Formula	Space group	Case	Functional	Remark	Result
hexagonal Au₃Ca₃Mg₂	P6₃/mcm	neutral antisite gold on the magnesium sublattice (Au_Mg), 32-site supercell, all Δμ = 0 relative to the elemental phases	r2SCAN-L	doubtful: it includes the strain energy of another functional's geometry	defect formation energy -0.4 eV
tetragonal NiPt₂Zn	I4/mmm	(100) face, 7.8 Å thick film	PBEsol+DMFT	-	maximum dynamically screened moment of a d shell in the paramagnetic state 0.738 μB; largest instantaneous d-shell magnetic moment 1.057 μB; quasiparticle mass renormalization 2.292
I₆Li₂Te	-	neutral antisite lithium on the tellurium sublattice (Li_Te) in a sheet, cell size N_atoms = 63	DFT-LDA	-	work function 6.4 eV
K2NiF4-type dicalcium silicate	I4/mmm	(100) face, 8.9 Å thick film	PET-OMat-S (machine-learned potential)	-	surface energy 1.1 J/m²
tetragonal PSZr	P4/nmm	(100) face, 7.1 Å thick film	r2SCAN meta-GGA	-	EA 4.6 eV
tetragonal Au₂PtZn	P4mm	aluminum-on-zinc substitution (Al_Zn), on 1 of 8 sublattice sites	DFT (PBEsol)	-	substitutional energy -1.0 eV
Sr2MgPd3Ge4	P-4m2	neutral Mg-on-Pd antisite (5-fold site), 30-atom cell, from the pure elements	r2SCAN+SOC	doubtful: it includes the strain energy of another functional's geometry	defect formation energy 1.1 eV
NbMoS2Se2	Pm	neutral S vacancy (site 3 of 4), 24-atom cell	r2SCAN+rVV10	-	N(E) within ~0.4 eV of EF 0.481 states/eV per atom
tetragonal Ba₂IrRh₃Sn₄	P4̄m2	antimony-on-tin substitution (Sb_Sn) (site 2 of 3), on 1 of 16 sublattice sites	DFT (PBEsol)	-	substitutional energy -0.2 eV
tetragonal Ba₂CoCu₂O₂S₂	I4/mmm	-	r2SCAN meta-GGA	doubtful	average volume per atom 17 Å³/atom
CaMgNi2In4	Amm2	Zr substituting for Ca, 1 in 4	HSE06 hybrid DFT	-	N(E) within ~0.4 eV of EF 0.335 states/eV per atom
monoclinic CaRb₂S₂Se₂Zn₂	Cm	-	SevenNet-0 (machine-learned potential)	-	ΔEf -1.2 eV atom⁻¹